First-principles data

formula  symmetry  system  functional  remark  specific surface energy [J m-2]
kosmochlor (NaCrSi2O6)  -  (110) face  r2SCAN+U  -  1.18
Ag2AsSe3(001)  P-1  -  r2SCAN  -  0.17
As4S4  C2/c  (112) surface  r2SCAN+rVV10  -  0.18
Ca2VN3  C2/c  (10-1) surface  r2SCAN+rVV10  -  1.38
half-Heusler TiPdSn  F-43m  (311) surface  r2SCAN  may be polar  1.66
PbS3(10-3)  P21/m  -  r2SCAN+rVV10  -  0.25
Cu2CdSiSe2S2  C2  (100) surface  r2SCAN  may be polar  0.97
LaPd2O4(110)  I41/a  -  r2SCAN  -  1.41